When BaMgO6TaY in F-43m, #216 is calculated with B1WC, the calculated smallest direct gap is 4.425 eV.
We ran r2SCAN meta-GGA on Al5Pd2Pt in I4/mmm, #139 and found that its formation energy is -0.70 eV per atom.
We ran r2SCAN+D3(BJ) on NbSe6Sn2 in C2/m, #12 (at 2 GPa) and found that its density of states within about 0.2 eV of the Fermi level is 0.202 states/eV per atom.
When Cd3InPd18Ta2 in I4mm, #107 is calculated with HSE06 hybrid DFT, the volume is 15.7 Å³ per atom.